{"compound": "sandwich of m-phase HfO₂(010) between tungsten (110) slabs (oxygen content raised by 5.6 atoms per nm²)", "system": "Hf atom (bonded to 6 O at 2.02 to 2.34 Å and 1 C at 2.23 Å; bonded to the added C; 3.1 Å into the monoclinic HfO2(010) from the electrode's outer plane) at C on O's site (1.5 Å outside the electrode's outer plane) in a stack", "method": "PBEsol ΔSCF on r²SCAN geometries", "remark": "atoms' shifts narrowly missed their lab check; one small model of the interface; a final state screened by an electron from the metal, up to 1 eV under the poorly screened one; the oxide's binding energies are probably too high", "difference of the Hf 4f binding energy from that of gaseous HfF4 (the solid's counted from the Fermi level, and the gas's from the vacuum level) [eV]": -8.84}